rev-vdW-DF2//r²SCAN+rVV10 gives the etch step (*Ge)2(*SiF)GeF + HF(g) → (*Ge)2GeF2 + *SiHF (HF breaking the Ge-Si dimer bond) on Si0.5Ge0.5(100)-2×1 capped with one F per dimer atom (periodic surface cell, 1.22 nm² in area) (remark: r2SCAN+rVV10 missed its lab check on barriers; one random arrangement of the alloy) an activation energy from the adsorbed state of 1.40 eV, a TS energy relative to separated reactants of 1.05 eV and a reverse barrier of 1.76 eV.